Calculated properties

compound  space group  system  theory  remark  fault energy [mJ/m²]
silicon carbide  F-43m, cubic  intrinsic-type stacking fault on the (111) plane, εxx = εyy = +2%, with x and y in the plane  LDA on r2SCAN geometries  not checked against measurements  22.4
iridium  Fm-3m, cubic  (111) CTB, 3% compressive strain normal to the plane, including the work done against the constant normal stress  r2SCAN meta-GGA  not checked against measurements  201
gallium(III) nitride  P63mc, hexagonal  (10-10) inversion domain boundary with the IDB* structure, free-electron density of 2×10²⁰ /cm³  HSE06 on r2SCAN geometries  not checked against measurements; the cell has little or no gap  310
Ta  Im-3m  coherent twin boundary on (112), after sliding sideways from the ideal structure, under 3% tensile strain along the plane's normal, counting the work against that constant stress  PBEsol on r2SCAN geometries  not checked against measurements  238
zinc telluride  F-43m, cubic  intrinsic-type stacking fault on the (111) plane  r2SCAN with an RPA correction  -  17.2
indium(III) phosphide  F-43m, cubic  intrinsic-type stacking fault on the (111) plane, free-electron density of 10×10²⁰ /cm³  HSE06 on r2SCAN geometries  not checked against measurements; the cell has little or no gap  20.1
gallium(III) phosphide  F-43m, cubic  (111) CTB, rotation twin  PBEsol on r2SCAN geometries  not checked against measurements  16.2
ZnSe  F-43m  intrinsic stacking fault on (111), with 2×10²⁰ free holes per cm³  r2SCAN meta-GGA  not checked against measurements  19.0
BN  F-43m  intrinsic stacking fault on (111)  PBEsol on r2SCAN geometries  -  178
aluminum nitride  P63mc, hexagonal  inversion domain boundary described by Holt's model, with (10-10) boundary plane,, after shear displacement parallel to the boundary plane, starting from the ideal structure  HSE06 on r2SCAN geometries  not checked against measurements  6154
the intrinsic stacking fault on (111) in a random fcc Al0.667Zn0.333 alloy  -  without segregation  RPBE on r2SCAN geometries  the same calculation in r2SCAN missed its lab check  148
intrinsic-type stacking fault lying on (111) in substitutionally disordered ZB-Cd0.5Hg0.5Te  -  segregation not included  r2SCAN meta-GGA  this method missed its lab check  16.0